Q: What does HSE give for NbO10V3(1 0 2) surface (P-4m2) (O termination above O (out of VO3), half a layer of O, NbO2 (out of NbO3), V (out of VO) and O, from the bulk band edges)?
A: The EA is 6.6 eV.

Task: estimate the HSE result for BaO6V2(0 1 0) surface (C2/m) (BaO6V2 termination above BaO6V2, from the bulk band edges).
Answer: EA 3.2 eV

Q: What does r²SCAN give for the (111) surface of thortveitite-type In2Ge2O7 (C2/m) (ending in O over InO, from the bulk band edges)?
A: The EA is 5.0 eV.

Q: What does r²SCAN give for ordered Sr0.5Ca0.5O(0 0 1) surface (I41/amd) (O termination above SrCa, from the bulk band edges)?
A: The EA is 0.1 eV.

Q: What does r²SCAN give for the (101) surface of anti-Ruddlesden–Popper Ca4As2O (I4/mmm) (ending in Ca over As, from the bulk band edges)?
A: The EA is 1.5 eV.

Task: estimate the HSE result for Ge3N4(1 0 0) surface (I-43d) (half a layer of N termination above 2 Ge, from the bulk band edges).
Answer: EA 3.6 eV

Q: What does HSE give for O3PbZr(0 0 1) surface (Pbam) (Pb2O2 termination above O, from the bulk band edges)?
A: The EA is 1.7 eV.

Q: What does HSE give for Ba5Mo2O10(0 1 0) surface (Cc) (half a layer of Ba4O2 termination above O, from the bulk band edges)?
A: The EA is 1.0 eV.

Task: estimate the r²SCAN+U result for the (001) surface of MgFeAlO4 (P4122) (ending in half a plane of Mg over O, from the bulk band edges).
Answer: EA 3.4 eV

Task: estimate the HSE result for ordered Ba0.5Sr0.5As(11-20) surface (P-62m) (half a layer of Sr termination above 2 Sr, from the bulk band edges).
Answer: EA 1.9 eV

Task: estimate the HSE result for monoclinic celsian Al2BaO8Si2(1 1 -1) surface (AlSi termination above 2 O, from the bulk band edges).
Answer: EA 0.9 eV

Q: What does HSE give for C2N7O6Rb(1 0 0) surface (P-1) (half a layer of O termination above O, from the bulk band edges)?
A: The EA is 4.4 eV.

Q: What does HSE give for As2Mn2Sr(1 0 1) surface (I4/mmm) (As termination above Mn, from the bulk band edges)?
A: The EA is 4.0 eV.

Task: estimate the r²SCAN+rVV10 result for BaIn2P2(1 0 -1) surface (P21/m) (In termination above 2 P, from the bulk band edges).
Answer: EA 3.0 eV

Q: What does HSE give for La6MoO12(0001) surface (R-3) (3 O termination above 3 O and 3 La, from the bulk band edges)?
A: The EA is 2.6 eV.

Task: estimate the r²SCAN result for La2Mn2O3Se2(0 0 1) surface (I4/mmm) (half a layer of Se termination above La, from the bulk band edges).
Answer: EA 3.9 eV

Task: estimate the HSE result for the (001) surface of V3O6(AsO4) (P-4m2) (ending in 5 O over V, from the bulk band edges).
Answer: EA 5.7 eV

Q: What does r²SCAN+U give for the (001) surface of Ba2Ni2ClF7 (P21/m) (ending in Cl over Ba, from the bulk band edges)?
A: The EA is 1.9 eV.

Task: estimate the r²SCAN result for O6RhRuSr2(10-11) surface (R-3) (half a layer of Rh termination above O, from the bulk band edges).
Answer: EA 3.9 eV

Q: What does HSE give for F2Mg5O8Si2(1 0 -2) surface (P21/c) (Mg termination above F and O, from the bulk band edges)?
A: The EA is -0.3 eV.

Q: What does r²SCAN+U give for the (110) surface of AgFe(SO4)2 (C2/m) (ending in O over S and O, from the bulk band edges)?
A: The EA is 7.5 eV.

Q: What does r²SCAN give for ErO4V(1 1 0) surface (I41/amd) (2 O termination above ErV, from the bulk band edges) (remark: 4f levels left out)?
A: The EA is 4.9 eV.

Task: estimate the r²SCAN result for ordered Mg0.5Hg0.5S(0 0 1) surface (P-4m2) (half a layer of Hg termination above S, from the bulk band edges).
Answer: EA 4.7 eV

Q: What does HSE give for the (10-1) surface of ZrSe2S (P21/m) (ending in S over 2 Se, from the bulk band edges)?
A: The EA is 4.5 eV.